Simulation summary

O at a subsurface interstitial site of Si-terminated C54-TiSi2(111) (axes a < b < c, 1.5 O atoms/nm², most stable site up to 2.15 Å deep) was studied in rev-vdW-DF2 (remark: the clean surface is partly reconstructed), where its maximum relaxation distance of any host atom equals 0.47 Å and its host-lattice distortion energy E_dist equals 0.80 eV.
C absorbed interstitially just under the (100) surface of Pd (C in its lowest-energy position at 2.15–4.3 Å depth, 1.6 atoms nm⁻²) was studied in rev-vdW-DF2, where its maximum relaxation distance of any host atom equals 0.14 Å and its host-lattice distortion energy E_dist equals 0.24 eV.
Within rev-vdW-DF2, subsurface interstitial O under the Al-terminated γ-TiAl(110) surface (indices of the four-atom cell, the most weakly bound atom of an adsorbed layer of 4.4 O atoms/nm² (3 per cell), with the others left on the surface, most stable site up to 2.15 Å deep) is found to have a greatest distance moved by a host atom under the combined influence of the cell's O atoms of 0.27 Å and a substrate distortion energy E_dist per cell from all oxygen atoms combined of 0.91 eV.
Within rev-vdW-DF2, the transition state for O diffusion into Ir(111) (the most weakly bound atom of an adsorbed layer of 10.3 O atoms/nm² (6 per cell), with the others left on the surface, between its most stable site up to 2.15 Å deep and that 2.15 to 4.3 Å deep) is found to have a greatest distance moved by a host atom under the combined influence of the cell's O atoms of 0.63 Å and a substrate distortion energy E_dist per cell from all oxygen atoms combined of 2.92 eV.